Simulation summary

[DFT-r2SCAN] Rh2FeAl (I4/mmm): maximum local moment m_max = 3.43 μB, spontaneous magnetization = 0.99 T, magnitude of the spin polarisation P at the Fermi energy = 55 %, energy of the lowest non-ferromagnetic order relative to the ferromagnetic state = 124 meV per magnetic atom
[r2SCAN+rVV10] Sr2SnC3 (Pbam) (remark: the magnetic order is undecided): maximum local moment m_max = 0.05 μB, spontaneous magnetization = 0.02 T, magnitude of the spin polarisation P at the Fermi energy = 30 %
[r2SCAN+rVV10] Cr3TeSe2 (Cmcm): maximum local moment m_max = 3.70 μB, spontaneous magnetization = 1.14 T, magnitude of the spin polarisation P at the Fermi energy = 100 %, energy of the lowest non-ferromagnetic order relative to the ferromagnetic state = 30.4 meV per magnetic atom
[DFT-r2SCAN] TiMnSi2 (Pbam): maximum local moment m_max = 1.83 μB, spontaneous magnetization = 0.00 T, magnitude of the spin polarisation P at the Fermi energy = 0.00 %, energy of the lowest non-ferromagnetic order relative to the ferromagnetic state = -21 meV per magnetic atom
[r2SCAN+rVV10] HgGeMoBr6 (C2/m): maximum local moment m_max = 2.15 μB, spontaneous magnetization = 0.00 T, energy of the lowest non-ferromagnetic order relative to the ferromagnetic state = -17 meV per magnetic atom
[r2SCAN+rVV10] MnNi2Bi (P4/mmm): maximum local moment m_max = 3.93 μB, spontaneous magnetization = 0.00 T, magnitude of the spin polarisation P at the Fermi energy = 0.00 %, energy of the lowest non-ferromagnetic order relative to the ferromagnetic state = -32 meV per magnetic atom
[DFT-r2SCAN] K3Na2Hf3Ti4Te14 (P-3m1) (remark: the magnetic order is undecided): maximum local moment m_max = 0.99 μB, spontaneous magnetization = 0.00 T, magnitude of the spin polarisation P at the Fermi energy = 0.00 %, energy of the lowest non-ferromagnetic order relative to the ferromagnetic state = 0.0 meV per magnetic atom
[DFT-r2SCAN] Ta2Mn3Si (P63/mmc): maximum local moment m_max = 2.00 μB, spontaneous magnetization = 0.00 T, magnitude of the spin polarisation P at the Fermi energy = 0.00 %, energy of the lowest non-ferromagnetic order relative to the ferromagnetic state = -20.2 meV per magnetic atom
[DFT-HSE06] Cs3FeI3Br2F (Pc): maximum local moment m_max = 3.74 μB, spontaneous magnetization = 0.00 T, energy of the lowest non-ferromagnetic order relative to the ferromagnetic state = -4 meV per magnetic atom
[DFT-r2SCAN] Rb2LuIrO6 (Fm-3m): maximum local moment m_max = 0.64 μB, spontaneous magnetization = 0.00 T, magnitude of the spin polarisation P at the Fermi energy = 0.00 %, energy of the lowest non-ferromagnetic order relative to the ferromagnetic state = -38 meV per magnetic atom
[r2SCAN+U+rVV10] CrMoF7 (P-1) (remark: the magnetic order is undecided): maximum local moment m_max = 2.40 μB, spontaneous magnetization = 0.05 T, energy of the lowest non-ferromagnetic order relative to the ferromagnetic state = -6 meV per magnetic atom
[DFT-r2SCAN] Ti2W10Re3Mn (R-3m): maximum local moment m_max = 2.81 μB, spontaneous magnetization = 0.09 T, magnitude of the spin polarisation P at the Fermi energy = 19 %, energy of the lowest non-ferromagnetic order relative to the ferromagnetic state = 18 meV per magnetic atom
[r2SCAN+U+rVV10] Co2ClF3 (P2/m): maximum local moment m_max = 2.64 μB, spontaneous magnetization = 0.00 T, energy of the lowest non-ferromagnetic order relative to the ferromagnetic state = -17 meV per magnetic atom
[DFT-r2SCAN] Sc3O5 (P1) (remark: the magnetic order is undecided): maximum local moment m_max = 0.42 μB, spontaneous magnetization = 0.02 T, energy of the lowest non-ferromagnetic order relative to the ferromagnetic state = 0.0 meV per magnetic atom
[r2SCAN+U] CuCoO2 (P42/mmc): maximum local moment m_max = 2.43 μB, spontaneous magnetization = 0.00 T, energy of the lowest non-ferromagnetic order relative to the ferromagnetic state = -36 meV per magnetic atom
[DFT-r2SCAN] Ta2VN5 (C2/m) (remark: the magnetic order is undecided): maximum local moment m_max = 0.59 μB, spontaneous magnetization = 0.04 T, magnitude of the spin polarisation P at the Fermi energy = 6 %, energy of the lowest non-ferromagnetic order relative to the ferromagnetic state = -3 meV per magnetic atom
[DFT-r2SCAN] TaFe4 (I4/mmm): maximum local moment m_max = 2.85 μB, spontaneous magnetization = 0.00 T, magnitude of the spin polarisation P at the Fermi energy = 0.00 %, energy of the lowest non-ferromagnetic order relative to the ferromagnetic state = -8 meV per magnetic atom
[DFT-r2SCAN] CaMn2GeN4 (I-42m) (remark: the magnetic order is undecided): maximum local moment m_max = 3.10 μB, spontaneous magnetization = 0.00 T
[DFT-r2SCAN] PdGa2O3 (R3m) (remark: the magnetic order is undecided): maximum local moment m_max = 0.41 μB, spontaneous magnetization = 0.00 T, magnitude of the spin polarisation P at the Fermi energy = 0.00 %, energy of the lowest non-ferromagnetic order relative to the ferromagnetic state = -1 meV per magnetic atom
[DFT-r2SCAN] Mo3Fe10Al20Si6 (I4/mmm): maximum local moment m_max = 1.22 μB, spontaneous magnetization = 0.00 T, magnitude of the spin polarisation P at the Fermi energy = 0.00 %, energy of the lowest non-ferromagnetic order relative to the ferromagnetic state = -58 meV per magnetic atom
[r2SCAN+U] CaFeVO4 (P21/c): maximum local moment m_max = 3.97 μB, spontaneous magnetization = 0.00 T, energy of the lowest non-ferromagnetic order relative to the ferromagnetic state = -60 meV per magnetic atom
[DFT-r2SCAN] Sm2MoMn2FeGe4 (P-4m2) (remark: 4f moments left out): maximum local moment m_max = 3.67 μB, spontaneous magnetization = 0.24 T, magnitude of the spin polarisation P at the Fermi energy = 7 %, energy of the lowest non-ferromagnetic order relative to the ferromagnetic state = -107.3 meV per magnetic atom
[DFT-r2SCAN] MnCoGa4 (P4/mmm) (remark: the magnetic order is undecided): maximum local moment m_max = 2.77 μB, spontaneous magnetization = 0.00 T, magnitude of the spin polarisation P at the Fermi energy = 0.00 %, energy of the lowest non-ferromagnetic order relative to the ferromagnetic state = 0.0 meV per magnetic atom
[r2SCAN+rVV10] CrNb3Se8 (P-3m1) (remark: the magnetic order is undecided): maximum local moment m_max = 2.71 μB, spontaneous magnetization = 0.00 T, magnitude of the spin polarisation P at the Fermi energy = 0.00 %
[r2SCAN+rVV10] Ag2BiGeO5 (Pbca): maximum local moment m_max = 0.41 μB, spontaneous magnetization = 0.00 T, energy of the lowest non-ferromagnetic order relative to the ferromagnetic state = -4 meV per magnetic atom
[DFT-r2SCAN] SrV2O4Se2 (P1) (remark: the magnetic order is undecided): maximum local moment m_max = 1.19 μB, spontaneous magnetization = 0.24 T, energy of the lowest non-ferromagnetic order relative to the ferromagnetic state = 0.0 meV per magnetic atom
[DFT-r2SCAN] Bi4Co2O9 (P1): maximum local moment m_max = 2.65 μB, spontaneous magnetization = 0.00 T, energy of the lowest non-ferromagnetic order relative to the ferromagnetic state = -263 meV per magnetic atom
[DFT-r2SCAN] KBa3La4V8O24 (P4/mmm): maximum local moment m_max = 1.02 μB, spontaneous magnetization = 0.00 T, magnitude of the spin polarisation P at the Fermi energy = 0.00 %, energy of the lowest non-ferromagnetic order relative to the ferromagnetic state = -44 meV per magnetic atom
[DFT-HSE06] LaYIrO5 (C2/m) (remark: the magnetic order is undecided): maximum local moment m_max = 1.03 μB, spontaneous magnetization = 0.00 T
[r2SCAN+rVV10] CsNaMn2P2 (P4/nmm): maximum local moment m_max = 3.79 μB, spontaneous magnetization = 0.00 T, energy of the lowest non-ferromagnetic order relative to the ferromagnetic state = -506 meV per magnetic atom
[r2SCAN+U+rVV10] Co(SO4)F (P-1): maximum local moment m_max = 3.06 μB, spontaneous magnetization = 0.00 T, energy of the lowest non-ferromagnetic order relative to the ferromagnetic state = -62 meV per magnetic atom
[r2SCAN+rVV10] manganese disulfide (MnS2) (I-42d): maximum local moment m_max = 3.02 μB, spontaneous magnetization = 0.55 T, magnitude of the spin polarisation P at the Fermi energy = 100 %, energy of the lowest non-ferromagnetic order relative to the ferromagnetic state = 56 meV per magnetic atom; vs measured: MnS2 (Pa-3): ordered moment 5 μB (for Mn, 4.2 K)